Calculated properties

At the transition-state theory on ωB97M-V//PBE0-D3(BJ) level, the gas-phase reaction SiH3Me + H2O → SiH2Me(OH) + H2 (remark: not checked against measurements; the barrier from the reactants' complex may be much higher) shows a log10 of the pseudo-first-order rate constant in s⁻¹ at 100 Pa of co-reactant and 200 °C of -13.4, a log10 of the pseudo-first-order rate constant in s⁻¹ at 100 Pa of co-reactant and 300 °C of -10.5 and a log10 of the pseudo-first-order rate constant in s⁻¹ at 100 Pa of co-reactant and 400 °C of -8.4.
At the transition-state theory on ωB97M-V//PBE0-D3(BJ) level, the gas-phase reaction AlMe2Cl + HF → AlMeFCl + CH4 (remark: not checked against measurements; the reactants first form a complex; the barrier from the reactants' complex may be much higher) shows a log10 of the pseudo-first-order rate constant in s⁻¹ at 100 Pa of co-reactant and 200 °C of 5.0, a log10 of the pseudo-first-order rate constant in s⁻¹ at 100 Pa of co-reactant and 300 °C of 4.6 and a log10 of the pseudo-first-order rate constant in s⁻¹ at 100 Pa of co-reactant and 400 °C of 4.4.